Within r2SCAN+rVV10, the band of the Si-O stretch of OH bonded to Si (2 modes per cell) at the reacting site before the step O-Ru(C5H5)* + H2O + H2O → O-Ru(OH)* + CpH + H2O (earlier: RuCp2 binds at O-H and loses Cp as CpH) on alpha-cristobalite SiO2 (101) surface carrying 4.9 × 10¹⁴ single silanols/cm² (1.6 nm² per periodic cell) (remark: such values missed their lab check in r2SCAN+rVV10) is found to have an intensity-weighted ⟨ν̃_harm⟩ of 919 cm⁻¹ and a harmonic frequency ω of the deuterated analog (D for H) of 923 cm⁻¹.
The band of the C-H stretch of CH3 bonded to N (the 2nd highest in wavenumber of 6 such; 2 modes per cell) at the reacting site after the step Hf(NMe2)4 → Hf(NMe2)3* + NMe2* on AlN(10-10) (bare) (0.9 nm² per periodic cell) was studied in rev-vdW-DF2 (remark: the product may have lower forms), where its intensity-weighted ⟨ν̃_harm⟩ equals 3056 cm⁻¹.